Computed values

Ga on the Mg site (Ga_{Mg}) in MgO (Fm3̄m) (charge 0, spin 1/2, about Oh symmetry, nucleus: Mg with 6 O at 2.10 to 2.11 Å, 2.99 Å from the atom with the most spin, mean of 12 alike) was studied in HSE (remark: this charge is never the stable one; the isotropic part lacks core polarization), where its isotropic ²⁵Mg hyperfine coupling a equals -0.86 MHz and its axial ²⁵Mg hyperfine coupling b (A∥ = a + 2b) equals -0.09 MHz.